We ran r2SCAN+rVV10 on rhombohedral Tl4HfTe4 in No. 148 and found that its avg. Bader vol. (Tl) is 30.0 Å³, its avg. Bader vol. (Hf) is 15.3 Å³ and its avg. Bader vol. (Te) is 39.4 Å³. We ran r2SCAN meta-GGA on orthorhombic SiO2 in No. 33 and found that its avg. Bader vol. (Si) is 2.7 Å³ and its avg. Bader vol. (O) is 19.1 Å³. We ran r2SCAN meta-GGA on tetragonal ordered Ta0.8Nb0.2Rh in No. 123 and found that its avg. Bader vol. (Ta) is 13.8 Å³, its avg. Bader vol. (Nb) is 13.8 Å³ and its avg. Bader vol. (Rh) is 17.5 Å³. We ran r2SCAN+rVV10 on orthorhombic Rb2CaZnAs2 in No. 72 and found that its avg. Bader vol. (Rb) is 30.8 Å³, its avg. Bader vol. (Ca) is 15.1 Å³, its avg. Bader vol. (Zn) is 16.8 Å³ and its avg. Bader vol. (As) is 42.3 Å³. We ran r2SCAN+rVV10 on tetragonal RbEuBr3 in No. 140 and found that its avg. Bader vol. (Rb) is 32.3 Å³, its avg. Bader vol. (Eu) is 20.6 Å³ and its avg. Bader vol. (Br) is 44.3 Å³. We ran r2SCAN meta-GGA on orthorhombic BaAg2SnS4 in No. 23 and found that its avg. Bader vol. (Ag) is 22.0 Å³, its avg. Bader vol. (Ba) is 27.2 Å³, its avg. Bader vol. (Sn) is 17.4 Å³ and its avg. Bader vol. (S) is 28.6 Å³. We ran r2SCAN+rVV10 on monoclinic Sr2GaBiP in No. 11 and found that its avg. Bader vol. (Sr) is 21.4 Å³, its avg. Bader vol. (Ga) is 25.1 Å³, its avg. Bader vol. (Bi) is 50.7 Å³ and its avg. Bader vol. (P) is 36.0 Å³. When hexagonal ordered Ti2Ge0.5Si0.5N in No. 187 is calculated with r2SCAN meta-GGA, the avg. Bader vol. (Ti) is 9.2 Å³, the avg. Bader vol. (Ge) is 20.4 Å³, the avg. Bader vol. (Si) is 19.9 Å³ and the avg. Bader vol. (N) is 11.3 Å³.